Calculated properties

## aqueous conversion of [Zr(CHO2)(OH)3(H2O)2] (distorted octahedral, singlet, ligand bound by 1 carboxyl O) to [Zr(CHO2)(OH)3(H2O)] (octahedral, singlet, ligand bound by 2 carboxyl O), balanced by liquid water; ligand, in any protonation state: formate
LC-ωPBE-D3(BJ)/SMD//B3LYP-D4 with no outer waters results
remark: not checked against measurements
ΔG° at 25 °C: 9.4 kJ mol⁻¹

## the aqueous conversion of [Zr(C2H4NO2)2(OH)2(H2O)] (capped octahedral, singlet, ligand bound by 2 amine N and 2 carboxyl O) to [Zr(C2H4NO2)(C2H5NO2)(OH)3(H2O)] (octahedral, singlet, ligand bound by 2 carboxyl O, protonated at amine N), balanced by liquid water; ligand, in any protonation state: glycinate
PBE0-D3(BJ)/SMD//B3LYP-D4 with no outer waters results
remark: not checked against measurements
ΔG° at 25 °C: 5.2 kJ mol⁻¹

## aqueous conversion of [Hf(C6H6O7)(H2O)5]²⁺ (dodecahedral, singlet, ligand bound by 1 alcohol OH and 2 carboxyl O, protonated at carboxyl O and coordinated alcohol O) to [Hf(C6H6O7)(H2O)5]²⁺ (square antiprismatic, singlet, ligand bound by 1 alcohol O and 2 carboxyl O, protonated at carboxyl O ×2), ligand, in any protonation state: citrate
PBE0-D3(BJ)/SMD//B3LYP-D4 with no outer waters results
remark: not checked against measurements
ΔG° at 25 °C: -3.6 kJ mol⁻¹

## aqueous conversion of [Fe(C4H3O6)(H2O)3] (octahedral, sextet, ligand bound by 1 alcohol O and 2 carboxyl O, protonated at alcohol O) to [Fe(C4H4O6)(OH)(H2O)2] (octahedral, sextet, ligand bound by 1 alcohol OH and 2 carboxyl O, protonated at alcohol O and coordinated alcohol O), balanced by liquid water; ligand, in any protonation state: L-tartrate
PBE0-D3(BJ)/SMD//B3LYP-D4 with no outer waters results
remark: not checked against measurements
ΔG° at 25 °C: 11.3 kJ mol⁻¹

## the aqueous conversion of [Fe(C4H5NO4)(H2O)3]⁺ (octahedral, sextet, ligand bound by 1 amine N and 2 carboxyl O) to [Fe(C4H6NO4)(OH)(H2O)4]⁺ (octahedral, sextet, ligand bound by 1 carboxyl O, protonated at amine N), balanced by liquid water; ligand, in any protonation state: L-aspartate
r2SCAN-D4/SMD//B3LYP-D4 with no outer waters results
remark: not checked against measurements
ΔG° at 25 °C: 5.4 kJ mol⁻¹

## aqueous conversion of [Si(C2O4)2(OH)(H2O)]⁻ (octahedral, singlet, ligand bound by 4 carboxyl O) to [Si(C2O4)2(OH)]⁻ (trigonal bipyramidal, singlet, ligand bound by 4 carboxyl O), balanced by liquid water; ligand, in any protonation state: oxalate
PBE0-D3(BJ)/SMD//B3LYP-D4 with no outer waters results
remark: not checked against measurements
ΔG° at 25 °C: -7.8 kJ mol⁻¹

## aqueous conversion of [Ni(C6H12NO4)(H2O)2]⁺ (octahedral, triplet, ligand bound by 2 alcohol OH, 1 amine N and 1 carboxyl O, protonated at coordinated alcohol O ×2) to [Ni(C6H12NO4)(H2O)3]⁺ (octahedral, triplet, ligand bound by 1 alcohol OH, 1 amine N and 1 carboxyl O, protonated at alcohol O and coordinated alcohol O), balanced by liquid water; ligand, in any protonation state: bicinate
r2SCAN-D4/SMD//B3LYP-D4 with no outer waters results
remark: not checked against measurements
ΔG° at 25 °C: 5.5 kJ mol⁻¹

## the aqueous conversion of [MoO2(C2H3O2)(OH)(H2O)2] (distorted octahedral, singlet, ligand bound by 1 carboxyl O) to [MoO2(C2H3O2)(OH)(H2O)] (octahedral, singlet, ligand bound by 2 carboxyl O), balanced by liquid water; ligand, in any protonation state: acetate
PBE0-D3(BJ)/SMD//B3LYP-D4 with no outer waters results
remark: not checked against measurements
ΔG° at 25 °C: -9.3 kJ mol⁻¹

## aqueous conversion of [Cu(C2H7NO)(OH)(H2O)2]⁺ (square pyramidal, doublet, ligand bound by 1 alcohol OH and 1 amine N, protonated at coordinated alcohol O) to [Cu(C2H6NO)(H2O)3]⁺ (square pyramidal, doublet, ligand bound by 1 alcohol O and 1 amine N), balanced by liquid water; ligand, in any protonation state: ethanolamine
LC-ωPBE-D3(BJ)/SMD//B3LYP-D4 with no outer waters results
remark: not checked against measurements
ΔG° at 25 °C: -2.3 kJ mol⁻¹

## aqueous conversion of [Co(C2H3O2)2(H2O)4] (octahedral, quartet, ligand bound by 2 carboxyl O) to [Co(C2H3O2)2(H2O)2] (octahedral, quartet, ligand bound by 4 carboxyl O), balanced by liquid water; ligand, in any protonation state: acetate
r2SCAN-D4/SMD//B3LYP-D4 with no outer waters results
remark: not checked against measurements
ΔG° at 25 °C: -2.4 kJ mol⁻¹

## aqueous conversion of [Fe(C3H4N2)(H2O)5]²⁺ (octahedral, quintet, ligand bound by 1 ring N, protonated at ring N) to [Fe(C3H4N2)(H2O)4]²⁺ (trigonal bipyramidal, quintet, ligand bound by 1 ring N, protonated at ring N), balanced by liquid water; ligand, in any protonation state: imidazole
r2SCAN-D4/SMD//B3LYP-D4 with no outer waters results
remark: not checked against measurements
ΔG° at 25 °C: 9.7 kJ mol⁻¹

## aqueous conversion of [Sn(C2O4)(H2O)2] (distorted seesaw, singlet, ligand bound by 2 carboxyl O) to [Sn(C2O4)(H2O)3] (square pyramidal, singlet, ligand bound by 2 carboxyl O), balanced by liquid water; ligand, in any protonation state: oxalate
LC-ωPBE-D3(BJ)/SMD//B3LYP-D4 with no outer waters results
remark: not checked against measurements
ΔG° at 25 °C: 11.3 kJ mol⁻¹